Computed values

1. bromine at the coincidence-lattice interface of copper (111) with the nitrogen-terminated (111) face of TiN, one solute atom per 0.66 nm², matched at 4:3 surface cells, rotated by 30°, TiN strained by -2.4% and -2.4%: RPBE (remark: not checked against measurements; an idealized interface, with no sites tried inside the TiN) lowest segregation energy, referenced to a substitutional site in bulk Cu (negative values favour segregation) -0.29 eV
2. corundum (Al2O3), Pt_i, net spin 1 μB at charge +1 and 0 μB at charge 0: DD-r²SCAN (remark: other motions may carry the capture; one vibration describes it poorly; such barriers missed their lab check, and real ones can be far lower) Marcus barrier for electron capture in charge state +1 1.04 eV
3. a-InZnO (In:Zn = 1:5), In atom (bonded to 5 O; to 6 O without the defect; 3.78 Å from the defect) at interstitial H (charge -1; as a hydroxyl; nearest metals Zn at 2.3 Å, Zn at 2.3 Å, Zn at 2.6 Å, In at 2.6 Å and In at 2.6 Å): r²SCAN (remark: such values missed their lab check, which had only other elements; a learned potential made the glass; metals trap two of the electrons, and in HSE06 such forms are almost never as stable as charge +1) ¹¹⁵In quadrupolar coupling constant C_Q 253 MHz, η (EFG) 0.08
4. amorphous HfO2 on monolayer WS2, O vacancy (charge 0; 3.2 Å into the amorphous HfO2 from the interface; nearest its centre are Hf at 1.9 Å, Hf at 1.9 Å and Hf at 2.4 Å) in a stack: PBEsol on HSE06+D3(BJ) geometries (remark: atoms' shifts narrowly missed their lab check; one small model of the interface) initial-state contribution to the defect-induced Hf 4f binding-energy shift of an atom 3.5 Å from the defect's center 0.04 eV, initial-state contribution to the defect-induced O 1s binding-energy shift of an atom 3.6 Å from the defect's center 0.02 eV
5. reaction Ru(cyclo[C(CH2)CHCHCHCH])(MeCp)* → Ru(MeCp)* + cyclo[C(CH2)CHCHCHCH]* on Ru(0001): harmonic transition-state theory on r²SCAN+rVV10//rev-vdW-DF2 (remark: the same calculation in rev-vdW-DF2 missed its lab check on barriers; an adsorbate's ring lies on the surface, and has nearly left its metal) decadic logarithm of the forward rate coefficient in s⁻¹ at 200 °C 12.6, decadic logarithm of the forward rate coefficient in s⁻¹ at 300 °C 12.7, decadic logarithm of the forward rate coefficient in s⁻¹ at 400 °C 12.8
6. reaction O2* → 2 O* on Rh(211) precovered with 1.7 MeCp per nm², 1.78 nm² cell: RPBE//rev-vdW-DF2 (remark: the layer has a lower arrangement that the search missed; counts from the reactant's rearranged layer; the top may be too high, as its layer is in a higher form than the reactant's) activation barrier for the back reaction starting from separately adsorbed products 2.40 eV
7. bare (10-10) surface of GaN, ordered monolayer of the phosphonic acid C12H27O3P (R-PO(OH)2 → RPO3H* + H*, R = dodecyl, H* on a surface anion): r²SCAN+rVV10 on rev-vdW-DF2 geometries (remark: this kind of calculation missed its lab check; at one density or more, protons moved, so the layer isn't quite the equation's product) grafting density σ with minimum energy per molecule (σ = 2.43, 3.04 or 4.06) 3.04 molecules/nm²
8. Pd solute atom at a CSL interface of Mo(110) and Ru(0001), one solute atom per 1.05 nm², matched at 15:16 surface cells, rotated by 24.7°, Ru strained by 3% and 0.9%: GGA-PBEsol (remark: not checked against measurements; an idealized interface, with no sites tried inside the Ru) lowest segregation energy, referenced to a substitutional site in bulk Mo (negative values favour segregation) -0.69 eV
9. ordered Hf0.5Zr0.5O2 (Pc), F_O-Sr_Hf complex, polar orthorhombic phase, Hf and Zr in alternate (001) planes, charge 0, spin 1/2, on the O site with 2 Hf and 1 Zr at a mean 2.11 Å, about C1 symmetry, nucleus: Hf with 7 O at 2.09 to 2.19 Å, 2.12 Å from the atom with the most spin: DD-PBE0 on HSE06 geometries (remark: this charge is never the stable one; the defect's images may have set the spin's place; the isotropic part lacks core polarization) isotropic hyperfine coupling constant of ¹⁷⁷Hf -14.2 MHz, ¹⁷⁷Hf anisotropic hyperfine parameter b (A∥ = a + 2b) -0.43 MHz
10. SiH3CH3* splitting into CH3* and SiH3* on the (112) facet of tetragonal WSi2, Si-terminated, with 6.4 Br per nm² preadsorbed, 1.24 nm² cell: r²SCAN+rVV10//rev-vdW-DF2 (remark: the same calculation in rev-vdW-DF2 missed its lab check on clean surfaces' barriers; the surface itself rearranges; the layer has a lower arrangement that the search missed; the layer rearranges into a higher form than its reference, and a lower one may exist; only an estimate, as no saddle converged) activation barrier relative to the adsorbed reactant 2.66 eV
11. In2O3 in the amorphous state, O atom (bonded to 4 In at 2.07 to 2.28 Å) (the higher in coupling of 2 such), defect-free, quenched sample 6: r²SCAN with semicore states (remark: such values missed their lab check; a learned potential made the glass) oxygen-17 quadrupolar coupling C_Q 2.13 MHz
12. a shorted capacitor of polar (Pca21) HfO2 (001) between Mo(110) electrodes, 8 cation planes thick, bcc Mo strained to fit the film, abrupt single-domain model, polarization counted from cubic fluorite, with 1/2 N added for each outermost cation at its top interface, polarized toward the top interface: PBEsol with a finer k-mesh on r²SCAN+rVV10 geometries (remark: not checked against measurements; includes any change in the interface's reconstruction) energy change on adding nitrogen to the stoichiometric interface from N2 at 0 K, no correction applied -2.16 eV per N added
13. OH-terminated α-cristobalite SiO2(101) with 4.9 single Si-OH groups per nm², band of the symmetric C-H stretch of CH3 bonded to Si (3 modes per cell) at the reacting site before the step O-SiMe3* + AlMe3 → O-AlMe2* + SiMe4 (earlier: SiMe3(NMe2) binds at O-H and loses NMe2 as HNMe2), 1.6 nm² cell: GGA-PBEsol (remark: not checked against measurements; rough, from few k-points) integrated IR absorption intensity per cell, summed over both in-plane polarisations 6.9 km/mol
14. bare GaAs(111)B-(2×2), neutral S atom on As's site, 1.66 nm² cell: r²SCAN+rVV10 (remark: this method missed its lab check; includes a rearrangement of the surface; its electronic state is in doubt) segregation energy, E(atomic layer 3) − E(atomic layer 5) -0.20 eV
15. interstitial H atom close to the interface of amorphous HfO2 with single-layer WSe2, 0.4 Å into the monolayer WSe2 from interface 2, bonded to 1 O at charge +1, bonded to 1 Hf at charge -1: HSE06+D3(BJ) (remark: one site in one model; its depth differs with its charge) net spin moment, q = +1 0.00 μB, d_min of the H atom (bond to O, q = +1) 1.005 angstrom, net atomic charge on the H atom from IAO population analysis, charge state +1 0.38 e
16. monoclinic HfO2, S_O-Ti_Hf complex, in its lowest form at each charge: DD-r²SCAN (remark: not checked against measurements) relaxation volume for q = -1, EF at the VBM 7.0 Å3, relaxation volume in charge state -1 with the Fermi level at the conduction band minimum 5.8 Å3
17. H2 adsorbed on Si-terminated PtSi(011) (axes b < a < c) precovered with 5.1 H per nm², 1.58 nm² cell: rev-vdW-DF2 (remark: this method missed its lab check on clean surfaces) adsorption energy (negative values indicate binding) -0.06 eV
18. pristine p(2×2)-reconstructed Ge(100) with buckled dimers, C atom (in C2H6N; bonded to 3 H and N; one of 2 alike) of the adsorbed product of the step Hf(NMe2)4 → Hf(NMe2)3* + NMe2*, coverage 0.78 per nm²: PBEsol ΔSCF on r²SCAN+rVV10 geometries (remark: not checked against measurements; the product may have lower forms) core-level shift of C 1s, referenced to C bonded to 3 H and N in isolated Hf(NMe2)4, mean of 8 such atoms -0.95 eV
19. O-deficient, Sc-doped monoclinic HfO2 (P21/c), 12.5% of cation sites holding Sc and 3.12% of O sites empty for charge neutrality, clamped to the polar phase's (001) plane at -2% biaxial strain, in its own lowest orientation, one quasi-random Hf28Sc4O62 cell: HSE06 on r²SCAN+rVV10 geometries (remark: not checked against measurements) energy referenced to the polar Pca21 film -46.4 meV per formula unit
20. TaC (Fm-3m), in tension along [110], other stresses relaxed: r²SCAN (remark: past the first instability in r2SCAN) Ta-C bond length (most elongated bond of this type) under a tensile strain of 10% 2.313 angstrom, Ta-C bond length (most elongated bond of this type) under a tensile strain of 12.5% 2.336 angstrom, Ta-C bond length (most elongated bond of this type) under a tensile strain of 15% 2.360 angstrom, Ta-C bond length (most elongated bond of this type) under a tensile strain of 17.5% 2.385 angstrom, Ta-C bond length (most elongated bond of this type) under a tensile strain of 20% 2.410 angstrom, Ta-C bond length (most elongated bond of this type) under a tensile strain of 22.5% 2.435 angstrom
21. NiAl (Pm-3m), Ca migration by the vacancy mechanism, starting from Ca on Ni's site and a vacancy of Ni, whose lowest pair has Ca moved to Al's site: optB86b-vdW on r²SCAN geometries (remark: not checked against measurements; may not be converged with the cell's size; the host rearranges differently round the pair and the lone vacancy) vacancy–solute binding energy, positive for attraction 0.16 eV
22. gaseous RuOCl2(CO)2: r²SCAN-D4//ωB97X-D3(BJ) (remark: spin-contaminated; a ground state's spin is unsure) relative energy of the triplet state (singlet taken as zero) 0.9 kJ mol⁻¹
23. isolated Ti adatom at the B-type step (triangular microfacet) on Pd(111): transition-state theory on RPBE with PBEsol's prefactor (remark: the same calculation in r2SCAN+rVV10 missed its lab check on barriers; the adatom is metastable, as it's lower once it enters or rearranges the surface; the saddle is unconfirmed; the slab's magnetism may be an artefact; the prefactor is assumed, and may be tenfold off) step-down rate per path via exchange with a step-edge atom at 25 °C 1.8e+11 s⁻¹
24. a-GaZnO (Ga:Zn = 1:1), mean spectrum of 8 random O atoms, defect-free, quenched sample 2, 1 eV broadening, energy scale calibrated to ZnO's measured peak: r²SCAN with half a core hole (remark: not checked against measurements; a learned potential made the glass) X-ray absorption cross-section σ at O K-edge peak 1 of 2 0.94 Mb, maximum cross-section σ_max of O K-edge absorption peak 2 of 2 1.06 Mb